Simulation summary

A C atom (bonded to 3 H and N; one of 6 alike) of intact adsorbed HfCp(NMe2)3 on bare InP(110) (coverage 0.68 per nm²) was studied in PBEsol ΔSCF on r2SCAN+rVV10 geometries (remark: its lab check passed, but had no case like this), where its C 1s core-level binding energy (CLBE, from the surface's pre-adsorption vacuum level, aligned to one measured peak) equals 291.11 eV.
A C atom (in C10H26MoN3O; bonded to N and 3 C; one of 2 alike) of the adsorbed product of the step O-Mo(NtBu)2(NMe2)* + H2O → O-Mo(NtBu)(NHtBu)(NMe2)(OH)* (earlier: Mo(NtBu)2(NMe2)2 binds at O-H and loses NMe2 as HNMe2) on (101) surface of α-cristobalite SiO2 with a single-silanol density of 4.9 nm⁻² (at a coverage of 0.61/nm²) was studied in r2SCAN ΔSCF on r2SCAN+rVV10 geometries (remark: its lab check passed, but had no case like this; the product may have lower forms), where its C 1s core-level binding energy (CLBE, from the surface's pre-adsorption vacuum level, aligned to one measured peak) equals 291.69 eV.
Within PBEsol ΔSCF on r2SCAN+rVV10 geometries, a C atom (in a molecule with no bond to the surface; bonded to H, O and C) of intact adsorbed benzaldehyde on Si(100)-(2×1), with one OH and one H on each dimer, and every OH on the same side of the row (coverage 0.85 per nm²) (remark: its lab check passed, but had no case like this; the surface is metastable, as it has a lower form; at best metastable, as a reacted form is lower; less sure, as electrons probably drifted into a level that the hole pulls down; a charge-transfer final state, so the main line may lie higher) is found to have a C 1s core-level binding energy (CLBE, from the surface's pre-adsorption vacuum level, aligned to one measured peak) of 291.14 eV.
Within HSE06 ΔSCF on r2SCAN+rVV10 geometries, a C atom (bonded to 3 H and In; one of 3 alike) of intact adsorbed InMe3 on bare anatase TiO2(101) (coverage 0.86 per nm²) (remark: its lab check passed, but had no case like this) is found to have a C 1s core-level binding energy (CLBE, from the surface's pre-adsorption vacuum level, aligned to one measured peak) of 288.38 eV.